Calculated properties

[SevenNet-l3i5 (machine-learned potential)] trigonal MoN₂Zr (#164) (remark: without LO-TO splitting): highest-frequency Γ mode without LO–TO splitting = 404 1/cm